DFT results

At the r2SCAN, with a core hole level, Cu4NiLa (P-6m2, no. 187) (element: Ni) shows a mean Ni 2p3/2 core-level binding energy from core-hole calculations of 852.17 eV and a span of 2p3/2 XPS binding energies over all nickel sites of 0.00 eV.